trimethylsilylated α-cristobalite SiO2(101) (2.4 OSiMe3/nm², 2.4 OH/nm²), P atom (in a molecule with no bond to the surface; bonded to 3 O and C) of intact adsorbed BuPO3H2, coverage 0.61 × 10¹⁴ cm⁻²
functional: HSE06 ΔSCF on r2SCAN+rVV10 geometries
remark: its lab check passed, but had no case like this; one of several forms of this termination
BE(P 2p3/2) relative to E_vac of the surface prior to adsorption (single-line experimental calibration): 138.34 eV

bare (110) face of InP, surface P atom (bonded to 3 In, and to Al of the adsorbate; 0.1 Å below the adsorbate-free surface's top heavy atom; one of 2 alike) beside the adsorbed product of the step AlMe3 → AlMe2* + Me*, coverage 0.68 × 10¹⁴ cm⁻²
functional: r2SCAN ΔSCF on r2SCAN+rVV10 geometries
remark: its lab check passed, but had no case like this; the product may have lower forms
BE(P 2p3/2) relative to E_vac of the surface prior to adsorption (single-line experimental calibration): 133.29 eV
P 2p3/2 relative binding energy (substrate line set to zero): -0.03 eV
initial-state contribution to the P 2p3/2 core-level shift relative to the substrate peak: -0.22 eV
final-state contribution to the P 2p3/2 core-level shift relative to the substrate peak: 0.19 eV

model 4 of the polar SiO2/4H-SiC interfaces, added P atom (bonded to 3 C at 1.89 Å; 0.6 Å into the 4H-SiC from the interface at the Si face (0001) of 4H-SiC) at a C dangling bond (backed by three C, a C on a Si site of the top layer) with P in place of the C (charge 0; 0.6 Å into the 4H-SiC from the interface at the Si face (0001) of 4H-SiC) in a stack
functional: PBEsol ΔSCF on HSE06 geometries
remark: atoms' shifts narrowly missed their lab check; one small model of the interface
P 2p3/2 XPS peak position in binding energy (4H-SiC VBM at zero, calibrated to one measured peak): 129.16 eV

Si(001) with an overlayer of Si4O5N2, added P atom (bonded to 3 Si at 2.24 to 2.26 Å; 0.9 Å into the Si from the interface) at a Si dangling bond (backed by three Si, a centre of the Pb family) with P in place of the Si (charge 0; 0.9 Å into the Si from the interface) in a stack
functional: PBEsol ΔSCF on HSE06 geometries
remark: atoms' shifts narrowly missed their lab check; one small model of the interface
P 2p3/2 peak position in binding energy (zero at the Si VBM, one-point experimental calibration): 128.71 eV